Calculated properties

Rb2ZrBr6 (I4/m), neutral Ar interstitial, 36-atom cell, from the pure elements by AM05 (remark: doubtful: it includes the strain energy of another functional's geometry) → defect formation energy 1.0 eV
rhombohedral ordered Mg0.25Cd0.75S0.25Te0.75(11-20) surface (R3m), 4.5 Å film by HSE06 → ionization energy 6.2 eV
tetragonal K2NaCdF6 (I4/m), Hg_Cd center, 1 in 4 by HSE06 (remark: doubtful: it includes the strain energy of another functional's geometry) → substitution energy 1.4 eV
CaF2-type PtAl2, Cd_Pt center, 1 in 16 by PET-MAD-S 1.6 (machine-learned potential) → substitution energy 3.4 eV
triclinic ordered Sc3AsTe1.5Se0.5 (P-1) by HSE06 → density of states within about 0.4 eV of the Fermi level 0.383 states/eV per atom
La3Ga3Al8 (Immm), Ge substituting for Ga (12-fold site), 1 in 9 by PBEsol → density of states within about 0.4 eV of the Fermi level 0.388 states/eV per atom
monoclinic Cd5HgS3Se3 (Cm), Zn_Cd center (site 1 of 5), 1 in 15 by evGW0@PBEsol → calculated widest gap near the Fermi level 1.072 eV, calculated gap between filled and empty levels 1.072 eV
tetragonal WPd2Ag(110) surface (P4/mmm), 7.9 Å film by PBEsol → work function 4.6 eV